Computed values

Calculations on discandium carbide (space group R-3m) with r²SCAN yield a volume of 18 Å^3/atom. Calculations on intermetallic Na₅Hg₃ (space group C2/m) with GGA-PBE yield a formation energy per atom of -0.2 eV/atom.